Computed values

Crystal & Space group & Case & Theory & Remark & Result \\
\hline
Ge1 La2 Ni3 & P$\bar{6}$m2 & +0.5% isotropic strain within the (0001) plane & HSE06 & - & calculated band-gap energy 0.00 eV \\
Br6 Cd1 Pb1 & R$\bar{3}$ & - & optB88-vdW & doubtful: the gap is so narrow that the bands may be crossed or inverted & calculated minimum direct band gap 0.028 eV \\